Calculations on the Ti-V-Ru compound TiV₂Ru₃ in P4/mmm with r²SCAN yield a Vzz(Ti) of 0.27 ×10²¹ V/m², an asymmetry parameter of the electric field gradient at Ti of 0.00, an absolute value of the nuclear quadrupole coupling constant of titanium of 1.63 MHz, a highest Ti NQR frequency of 0.350 MHz, a Vzz(V) of -0.44 ×10²¹ V/m² and an asymmetry parameter of the electric field gradient at V of 0.00. Calculations on LaPd2Al3 in Cmcm with r²SCAN yield a bulk resistivity times mean free path along the axis where the product is largest of 22.8 ×10⁻¹⁶ Ω m². With r²SCAN, we obtain for Ba₂B₁₂H₁₂ in Fm-3 an enthalpy of formation of -0.3 eV atom⁻¹. With r²SCAN, we obtain for the Hf-Zr-Pd compound Hf₂ZrPd₃ in P4/mmm a relative change in magnetic moment per unit volumetric strain, (dM/M)/(dV/V) of 8.82 and a bulk modulus B of 139 GPa. Calculations on CdC₂H₃PO₃·H₂O in Pmn2₁ with r2SCAN+rVV10 yield a C11 of 62.3 GPa, a C12 of 3.0 GPa, a C13 of 14.4 GPa, a C22 of 24.9 GPa, a C23 of 6.5 GPa and a C33 of 73.7 GPa. With r²SCAN, we obtain for the La-Mg-Zn compound LaMg₄Zn in P-62m a bulk resistivity times mean free path along the axis where the product is largest of 58.4 ×10⁻¹⁶ Ω m². Calculations on the francium rubidium iron fluoride Fr₂RbFeF₆ in Fm-3m with HSE06 yield a calculated Eg of 5.3 eV. Calculations on half-Heusler InLiGe with r²SCAN yield a G of 41.5 GPa, a tensile modulus of 97.7 GPa, a Poisson ratio (ν) of 0.18, a crystal density of 5.12 g cm⁻³, a bulk modulus B of 50.4 GPa and a Ranganathan–Ostoja-Starzewski anisotropy index of 0.07.